Simulation summary

Calculations on the complex formed by strontium substituting for hafnium and a vacancy on the oxygen sublattice (Sr_Hf–V_O) in ferroelectric orthorhombic hafnia (charge +1, spin 1/2, on the O site with 3 Hf at a mean 2.10 Å, about C1 symmetry, nucleus: Hf with 7 O at 2.05 to 2.26 Å, 2.08 Å from the atom with the most spin) with DFT-HSE06 (remark: this charge is never the stable one; the electron may be partly the host's own; the isotropic part lacks core polarization) yield a ¹⁷⁷Hf A-tensor eigenvalue of smallest magnitude of -21.1 MHz, a ¹⁷⁷Hf A-tensor eigenvalue of intermediate magnitude of -21.9 MHz and a ¹⁷⁷Hf principal hyperfine coupling constant (largest in magnitude) of -23.5 MHz.